{"formula": "bare Ru(0001) compared with bare amorphous HfO₂", "case": "initial uptake of bis(ethylcyclopentadienyl)ruthenium with no inhibitor, precursor at 10 Pa", "xc": "transition-state theory on rev-vdW-DF2//r2SCAN+rVV10 (no better than guessing on published processes)", "remark": "this method missed its lab check on sticking probabilities; first steps on ideal surfaces, not a film's selectivity; one patch of a glass that a learned potential made; this approach missed its lab check on selectivity; uptake on Ru(0001) may be too high; uptake on bare HfO2 may be too low", "uptake rate ratio, Ru(0001) versus bare HfO₂ (log10), at 250 °C": 16.7, "uptake rate ratio, Ru(0001) versus bare HfO₂ (log10), at 350 °C": 15.3}